MgF2 (Pa-3, no. 205), (001)-oriented surface, 5.0 Å film by PBEsol => CBM depth below vacuum 2.7 eV
Ga3SeS2 (C2/m, no. 12), 2D slab, 3 layers by PBE+D3(BJ) => CBM depth below vacuum 4.0 eV
MoSTe (R3m, no. 160), 2D slab, 2 layers by r2SCAN (remark: doubtful) => CBM depth below vacuum 3.3 eV
SnPb2Mg3Se6 (C2/m, no. 12), (010)-oriented surface, 18.5 Å film by PBE => CBM depth below vacuum 3.7 eV
6H-ZnS, (10-10)-oriented surface, 7.7 Å film by LDA => CBM depth below vacuum 4.2 eV; vs measured: ZnS (phase not stated): electron affinity 4 eV
4H-SnS2 (P63mc), sheet, 2 layers by PBE => CBM depth below vacuum 5.6 eV; vs measured: SnS2 (P-3m1): electron affinity 4.16 eV (single crystal, 300 K, slight surface contamination, possible band bending, XPS and IPES)
monoclinic Cu2SnS3, (010)-oriented surface, 17.1 Å film by SCAN => CBM depth below vacuum 4.9 eV
PbFCl-type BaFI, (100)-oriented surface, 13.8 Å film by RPBE => CBM depth below vacuum 1.5 eV
BiSbSe2Te (C2/m, no. 12), 2D slab, 2 layers by PBE+D3(BJ) => CBM depth below vacuum 4.7 eV
MgScGaO4 (R3m, no. 160), (11-20)-oriented surface, 6.6 Å film by PBE => CBM depth below vacuum 2.7 eV
GeSi3 (P3m1, no. 156), (11-20)-oriented surface, 15.6 Å film, hydrogen-capped by PBE => CBM depth below vacuum 3.5 eV
CsCNS (Pnma), (100) surface, 11.9 Å film by PBE0@PBE => CBM depth below vacuum 0.7 eV